At the r2SCAN ΔSCF on r2SCAN+rVV10 geometries level, an F atom (bonded to C; F-C 1.38 Å; one of 3 alike) of intact adsorbed hexafluoroacetylacetone (enol) on pristine Mo(110) (θ = 0.89 nm⁻²) (remark: its lab check passed, but had no case like this) shows a core-level F 1s binding energy (from the Fermi level, calibrated to one measured line) of 687.59 eV.
According to r2SCAN, Bi on Si's site in alpha-quartz SiO2 (P3221) (charge +1) has a Bader charge of O (mean over 4 atoms 2.0 Å from the defect's centre) of -1.25 e, a Bader charge of Si (mean over 4 atoms 3.3 Å from the defect's centre) of 3.22 e, a Bader charge of O (one atom 3.4 Å from the defect's centre) of -1.62 e, a Bader charge of O (mean over 5 atoms 3.5 Å from the defect's centre) of -1.62 e and a Bader charge of O (one atom 4.0 Å from the defect's centre) of -1.61 e.
According to a mean-field microkinetic model on RPBE//rev-vdW-DF2 (worse than guessing on published processes), thermal ALD of IrSi on Si-terminated IrSi(011) (axes b < a < c) from Ir(C2H4)2Cp, then SiCl4, then H2 (doses: 10 Pa for 2 s then 100 Pa for 10 s then 100 Pa for 10 s, with 5 s purges) (remark: this model missed its lab check; growth from the precursor alone may be false; the model has no sink for the precursor's carbon, so any that stays limits growth; no growth of IrSi; that may be false, as this functional puts deposition too far uphill) has a net Ir growth per cycle (100 °C) of 0.00 atoms/nm², a net Si growth per cycle (100 °C) of 0.00 atoms/nm², a net Ir growth per cycle (200 °C) of 0.00 atoms/nm², a net Si growth per cycle (200 °C) of 0.00 atoms/nm², a net Ir growth per cycle (300 °C) of 0.00 atoms/nm² and a net Si growth per cycle (300 °C) of 0.00 atoms/nm².
According to PBEsol Born charges, the cell's unreacted Si-H bonds (7, held in place) around the step Si-H* + Hf(NEtMe)4 → Si-NEtMe* + HfH(NEtMe)3 on dimerized Si(100) slab (2×1 reconstruction, one terminal H per dimer atom) (simulation cell of 1.2 nm²) (remark: not checked against measurements; the product may have lower forms; rough, from few k-points) has a summed infrared intensity of their stretches (after the step, field normal to the surface) of 86 km/mol.
At the HSE06 ΔSCF on r2SCAN+rVV10 geometries level, a C atom (in C8H11O2Si; bonded to 3 H and O; one of 2 alike) of the adsorbed product of the step O-H* + SiPh(OMe)3 → O-SiPh(OMe)2* + MeOH on OH-terminated m-HfO₂(-111) (terminal OH: 2.3 nm⁻², bridging OH: 2.3 nm⁻²) (θ = 0.76 nm⁻²) (remark: its lab check passed, but had no case like this; the product may have lower forms) shows a core-level C 1s binding energy (from the vacuum level of the adsorbate-free surface, calibrated to one measured line) of 291.04 eV.
According to LAK on r2SCAN geometries, an O atom (bonded to 1 In, 1 Ga and 2 Zn; 2.98 Å from the defect) at an O vacancy holding one H (charge -1; as H on metal; the missing O was bonded to 2 In and 1 Zn; nearest metals In at 1.4 Å, In at 2.4 Å, Zn at 2.6 Å, Ga at 3.1 Å and In at 3.7 Å) in InGaZnO₄ (amorphous, low density, 4.75 g/cm³) (remark: such values missed their lab check; a learned potential made the glass; metals trap two of the electrons, and in HSE06 such forms are almost never as stable as charge +1) has a quadrupole coupling C_Q of ¹⁷O of 2.22 MHz.
According to r2SCAN+rVV10 on r2SCAN geometries, one impact of a neutral 35 eV Ar atom on monolayer MoS₂ (incident along the normal, aimed at a point 0.1 Å from the middle of the widest gap between the top atoms, on a line that passes 1.73 Å from S at the top and 1.87 Å from S at the top, slab at 0 K, at the moment of the greatest force on the projectile) (remark: not checked against measurements; one trajectory, not a mean) has a potential energy (relative to the slab at rest and the projectile far away) of 11.72 eV.
At the RPBE//rev-vdW-DF2 level, the reaction SiHN(C(CH3)(NCH(CH3)2))(CH(CH3)2)* → iPr-amd* + SiH* on Co(0001) (iPr-amd: N,N'-diisopropylacetamidinate) shows an activation barrier from the adsorbed reactant of 0.95 eV.
At the HSE06 level, W on Si's site in a stack of amorphous SiO2 between W(110) electrodes with 1.8 more O per nm² (2.2 Å off the electrode's outermost plane at interface 1, site: 4 O, 8.8×10¹³ per cm²) (remark: one site in one model; the defect moves or rebonds away from this site; includes another atom's leaving its site; unstable Bader basins) shows a number of Bader electrons that the electrode gains from the defect of -0.13 and a Bader charge of the W atom of 1.91 e.
According to r2SCAN, an interstitial copper atom (Cuᵢ) in cubic Dy₂O₃ (remark: the spin is unsure; a lower state may be missing) has a unpaired electrons (charge +3) of 2, a unpaired electrons (charge +2) of 1, a unpaired electrons (charge +1) of 0.0, a unpaired electrons (charge 0) of 1 and a unpaired electrons (charge -1) of 0.0.
At the DD-r2SCAN level, a carbon-on-oxygen substitution (C_O) in rutile SnO₂ (No. 136) (ground-state configuration in each charge state) (remark: the supercell may bias an open shell's anisotropy; not checked against measurements) shows a lowest principal value of the elastic dipole (positive if it expands the crystal) (charge -1, Fermi level at the valence band top) of 10.5 eV, a middle principal value of the elastic dipole (positive if it expands the crystal) (charge -1, Fermi level at the valence band top) of 11.3 eV and a highest principal value of the elastic dipole (positive if it expands the crystal) (charge -1, Fermi level at the valence band top) of 12.2 eV.
According to scalar-relativistic r2SCAN, an isolated neutral Ta–Pt atom pair (lowest-lying state found, unrestricted orbitals) has an expectation value of S² (1 Å apart) of 3.76, an expectation value of S² (1.1 Å apart) of 3.76, an expectation value of S² (1.2 Å apart) of 3.76, an expectation value of S² (1.3 Å apart) of 3.76, an expectation value of S² (1.4 Å apart) of 3.76 and an expectation value of S² (1.5 Å apart) of 1.42.